Calculated properties

HSE06 on r²SCAN geometries run on InGaZnO₄ quenched into the amorphous state at 3 K ps⁻¹, O atom (bonded to 1 In and 2 Ga; 2.68 Å from the defect) at an O vacancy holding one H (charge +1; as H on metal; the missing O was bonded to 1 In, 1 Ga and 2 Zn; nearest metals Zn at 1.7 Å, Zn at 1.8 Å, Ga at 2.1 Å, In at 3.0 Å and Zn at 3.2 Å) (remark: such values missed their lab check; a learned potential made the glass; includes a lasting rearrangement of the glass) finished: quadrupole coupling C_Q of ¹⁷O = 4.14 MHz